DFT results

tetragonal TiMnRh₂ [P4/mmm, tetragonal], copper-for-manganese substitution, 1 in 8 by PET-OMat-S (machine-learned potential) => ΔE_sub 0.13 eV
trigonal Ga₇AlSe₇S [P3m1, trigonal], neutral gallium-on-selenium antisite (site 6 of 7), 48-atom cell by PBEsol+D3(BJ) (remark: doubtful) => total spin moment per cell 0.104 μB, largest local magnetic moment (spin contribution) 0.012 μB